DFT results

Task: estimate the r²SCAN, without spin-orbit coupling, over all directions result for dolomite-type B2O6SnSr.
Answer: electron effective mass m* 0.66 m₀

Task: estimate the r²SCAN+rVV10 result for Ca3MgO (Pm-3m, cubic).
Answer: formation energy -1.27 eV/atom

Q: What does DFT-r2SCAN give for Sr2CuN2 (I4/mmm) (remark: the magnetic order is undecided)?
A: The largest atomic magnetic moment is 0.27 μ_B, the spontaneous magnetization is 0.00 T, the absolute spin polarisation at the Fermi level is 0.00 % and the energetic preference for ferromagnetism over the lowest-lying alternative ordering is -2 meV per magnetic atom.

Experiment gives Al5Ho3O12 (Ia-3d) a density of 6.3 g/cm³ (garnet).
Q: What does DFT-HSE06 give for Al5Ho3O12 (Ia-3d, cubic)?
A: The D_calc is 6.38 g/cm3 and the signed distance to the hull of all other phases (positive above) is -24 meV/atom.

Q: What does r²SCAN+rVV10 give for BaGa2Mg2N4 (Cm, monoclinic)?
A: The D_calc is 5.31 g/cm3, the signed distance to the hull of all other phases (positive above) is -25 meV/atom and the cohesive energy of the solid is 4.31 eV/atom.

Q: What does r²SCAN+rVV10 give for LiCN5H2 (P21/c)?
A: The calculated minimum direct band gap is 4.41 eV.

Task: estimate the DFT-HSE06 result for TiS3 (P21/m).
Answer: free-standing single-layer band gap calculated with the HSE06 hybrid functional 1.12 eV

Q: What does DFT-r2SCAN give for As7C8LiTi16 (P-6m2, hexagonal)?
A: The V/N is 13.3 Å^3/atom.

Task: estimate the DFT-r2SCAN result for Ba2Mg5Pb3 (Ibam).
Answer: shear modulus μ 20 GPa and E-modulus 51 GPa

Task: estimate the r²SCAN+rVV10 result for orthorhombic I (Cmce).
Answer: net magnetic moment μ 0.00 μ_B/atom

Q: What does r²SCAN+U give for V_O^{0} in CaNiO7P2 (P-1, triclinic)?
A: The total magnetic moment difference (cell with one vacancy minus perfect cell) is 0.00 μ_B.

Q: What does r²SCAN+U give for Ba6Mn5O16 (Cmce, orthorhombic)?
A: The D_calc is 5.96 g/cm3 and the signed distance to the hull of all other phases (positive above) is -4 meV/atom.

Q: What does DFT-HSE06 give for CsC2AsH6Se2 (C2/c, monoclinic)?
A: The formation energy is -0.35 eV/atom.

Q: What does r²SCAN+U give for LiNbO3-type MgTiO3 (R3c)?
A: The net magnetic moment μ is 0.00 μ_B/atom.

In experiments on MoS2 (R3m), the density is 5.0098 g/cm³ (3R, single crystal). In experiments on MoS2 (P63/mmc), the cohesive energy is 5.18 eV per atom.
Task: estimate the r²SCAN+rVV10 result for 3R-MoS2.
Answer: D_calc 4.91 g/cm3, signed distance to the hull of all other phases (positive above) -258 meV/atom and cohesive energy of the solid 5.04 eV/atom

Q: What does DFT-r2SCAN give for Al2Fe3Mn (Cmmm, orthorhombic)?
A: The largest atomic magnetic moment is 3.11 μ_B, the spontaneous magnetization is 1.57 T, the absolute spin polarisation at the Fermi level is 18 % and the energetic preference for ferromagnetism over the lowest-lying alternative ordering is 19 meV per magnetic atom.